First-principles data

Formula & System & Theory & Remark & Absolute IR intensity A per cell (E-field perpendicular to the surface) [km/mol] \\
\hline
pristine Al(111) slab & band of the bend of CH bonded to two C and Ru (the 5th highest in wavenumber of 6 such; 2 modes per cell) at the reacting site after the step RuCp2 → Ru(C5H5)* + C5H5*, simulation cell of 1.1 nm² & rev-vdW-DF2 & not checked against measurements; the product may have lower forms & 0.1 \\
Si(100)-(2×1):H with one H bonded to each Si of every dimer & band of the skeletal bend at N bonded to two C and Si (mixed with the motion of the slab's own bonds; one mode per cell) at the reacting site after the step Si-H* + Hf(NEtMe)4 → Si-NEtMe* + HfH(NEtMe)3, simulation cell of 1.2 nm² & rev-vdW-DF2 & not checked against measurements; the product may have lower forms; less sure, as it couples to atoms that were held & 0.6 \\
bare α-Al2O3(0001) & band of the symmetric N-C stretch of CH3 bonded to N (the lower in wavenumber of 2 such; one mode per cell) at the reacting site after the step SiMe2(NMe2)2 → SiMe2(NMe2)* + NMe2*, 1.4 nm² cell & rev-vdW-DF2 & not checked against measurements; other bonds also changed, which the equation doesn't show; the product may have lower forms & 26 \\
β-Si3N4(0001) with 6.0 NH2 and 6.0 NH per nm² & band of the symmetric C-H stretch of CH3 bonded to N (mixed with the C-H stretch of CH2 bonded to C and N; one mode per cell) at the reacting site before the step N-Hf(NH2)(NEtMe)2* + NH3 → N-Hf(NH2)2(NEtMe)* + HNEtMe (earlier: Hf(NEtMe)4 binds at N-H and loses NEtMe as HNEtMe, then NH3 replaces the grafted group's NEtMe with NH2, releasing HNEtMe), 1.5 nm² cell & DFT-PBEsol & not checked against measurements & 110 \\
adsorbate-free amorphous InGaZnO$_4$ & band of the antisymmetric C-H stretch of CH3 bonded to Al (2 modes per cell) at the reacting site after the step AlMe2* → AlMe* + Me* (earlier: AlMe3 monomer dissociates at its bond to Me), simulation cell of 1.2 nm² & r2SCAN+rVV10 & not checked against measurements; one small patch, and a learned potential made the glass; the product may have lower forms & 2.9 \\
OH-terminated α-cristobalite SiO$_2$(101) with 4.9 single Si-OH groups per nm² & band of the Hf-O stretch of OH bonded to Hf (the highest in wavenumber of 3 such; one mode per cell) at the reacting site after the step O-HfCl(OH)2* + H2O → O-Hf(OH)3* + HCl (earlier: HfCl4 binds at O-H and loses Cl as HCl, then H2O replaces the grafted group's Cl with OH, releasing HCl (twice)), simulation cell of 1.6 nm² & DFT-PBEsol & not checked against measurements; the product may have lower forms; less sure, as it couples to atoms that were held & 86 \\
AlN(10$\bar{1}$0) with all Al on-top sites singly occupied by NH$_2$ and all N on-top sites by H & band of the torsion of NH2 bonded to Al (mixed with the wag of NH2 bonded to Al; one mode per cell) at the reacting site after the step N-H* + N-Hf(NH2)3* → (N)2Hf(NH2)2* + NH3 (earlier: HfCl4 binds at N-H and loses Cl as HCl, then NH3 replaces the grafted group's Cl with NH2, releasing HCl (three times)), simulation cell of 0.9 nm² & rev-vdW-DF2 & not checked against measurements; the product may have lower forms; less sure, as it couples to atoms that were held & 5.0 \\
bare Mo(110) & band of the bend of CH bonded to two C and Co (the 6th highest in wavenumber of 6 such; 5 modes per cell) at the reacting site after the step CoCp(CO)2 → Co(C5H5)(CO)* + CO*, 1.1 nm² cell & rev-vdW-DF2 & not checked against measurements; the product may have lower forms & 34 \\
hydroxylated monoclinic HfO2(001), with 7.6 bridging OH per nm² & band of the antisymmetric Hf-O stretch of O bonded to three Hf (mixed with the skeletal bend at Hf bonded to three Cl and three O; the lower in wavenumber of 2 such; one mode per cell) at the reacting site before the step O-H* + O-HfCl3* → (O)2HfCl2* + HCl (earlier: HfCl4 binds at O-H and loses Cl as HCl; one surface proton had also moved), 1.1 nm² cell & DFT-PBEsol & not checked against measurements; less sure, as it couples to atoms that were held & 12 \\
OH-terminated monoclinic ZrO$_2$(001) (7.5 bridging OH nm⁻²) & band of the O-H stretch of hydrogen-bonded OH bonded to two Zr (4 modes per cell), simulation cell of 1.1 nm² & DFT-PBEsol & not checked against measurements & 9.5 \\
Ru(0001), with a quarter layer of O in hcp hollows (2×2) & band of the rock of CH3 bonded to In (4 modes per cell) at the reacting site after the step InMe3 → InMe2* + Me*, 1.0 nm² cell & r2SCAN+rVV10 & not checked against measurements; the product may have lower forms & 31 \\
bare Ir(111) & band of the symmetric Ir-N stretch of N bonded to two C and two Ir (mixed with the motion of the slab's own bonds; one mode per cell) at the reacting site before the step NMe2* + H* → HNMe2 (earlier: HNMe2 dissociates at a bond to H), 1.0 nm² cell & DFT-PBEsol & not checked against measurements & 0.9 \\